Computed values

Formula & Case & Theory & Remark & C 1s binding energy (referenced to the vacuum level of the adsorbate-free surface, calibrated to one measured line) [eV] \\
\hline
a-SiO2 with OH coverage of 4.1 nm⁻² & C atom (in a molecule with no bond to the surface; bonded to 3 H and N; one of 8 alike) of intact adsorbed Sn(NMe2)4, 0.69 nm⁻² coverage & PBEsol ΔSCF on r2SCAN+rVV10 geometries & its lab check passed, but had no case like this; one small patch, and a learned potential made the glass; the surface is metastable, as it has a lower form; at best metastable, as a reacted form is lower & 291.49 \\